Calculated properties

Compound, System, Method, Total iron spin population [electrons], Total gallium spin population [electrons], Total nitrogen spin population [electrons], Total oxygen spin population [electrons]
α-GaN, "(Fe(Ga)–O(N)) defect complex, 0 charge state, spin-2, near-Cs symmetry", PBEsol on HSE06 geometries, 3.44, 0.10, 0.40, 0.06